DFT results

CaF2 in Fm-3m, cubic, F_{i}–F_{i} pair, most stable geometry for each charge state; HSE06 (remark: the supercell may bias an open shell's anisotropy; not checked against measurements); (dE_f/dε_∥)_min over orientations, (001) biaxial strain, tension positive, q = 0 -143 meV/%; maximum dE_f/dε over defect orientations for biaxial tensile strain in the (001) plane, charge state 0 -106 meV/%; minimum ∂E_form/∂ε over orientations, uniaxial tension along [110] with lateral relaxation, charge state 0 -57 meV/%; strain derivative of the defect formation energy for uniaxial stress along [110] (tensile strain positive), charge state 0, maximum over defect orientations -15 meV/%
monoclinic Ga2O3, Zn_{Ga}–Li_{i} pair, most stable geometry for each charge state; HSE06 (remark: the supercell may bias an open shell's anisotropy; not checked against measurements); dE_f/dε_∥ ((001) biaxial strain, tension positive, charge state +2, EF = E_VBM) -245 meV/%; dE_f/dε (uniaxial stress ∥ [100], tensile ε > 0, q = +2, EF = E_VBM) -151 meV/%
alpha-quartz GeO2 in P3121, F on O's site next to Y on Ge's site, in its lowest form at each charge; r2SCAN (remark: the supercell may bias an open shell's anisotropy; not checked against measurements); dE_f/dε_∥ ((001) biaxial strain, tension positive, charge state +1, EF = E_VBM) -53 meV/%; minimum ∂E_form/∂ε over orientations, uniaxial tension along [100] with lateral relaxation, charge state +1, Fermi level at Ev -55 meV/%; max ∂E_form/∂ε for [100] uniaxial stress, tension positive, maximum taken over orientations, charge state q = +1, εF = VBM 25 meV/%
β-Si3N4, C_{Si}–Ge_{Si} pair, most stable geometry for each charge state; HSE06 (remark: the supercell may bias an open shell's anisotropy; not checked against measurements); dE_f/dε_∥ ((001) biaxial strain, tension positive, charge state -1, EF = E_VBM) 145 meV/%; minimum ∂E_form/∂ε over orientations, uniaxial tension along [100] with lateral relaxation, charge state -1, Fermi level at Ev 20 meV/%; max ∂E_form/∂ε for [100] uniaxial stress, tension positive, maximum taken over orientations, charge state q = -1, εF = VBM 80 meV/%